DFT results

When the La_Hf-C_O complex in monoclinic HfO₂ (charge -1, on the O site with 4 Hf at 2.14 to 2.25 Å, atom: Hf with 6 O at 2.02 to 2.38 Å and 1 C at 2.09 Å, 2.1 Å from the defect) is calculated with DFT-r2SCAN, the Bader charge of Hf (ground state) is 2.47 e and the change in the Bader charge of Hf (from the perfect crystal) is -0.18 e.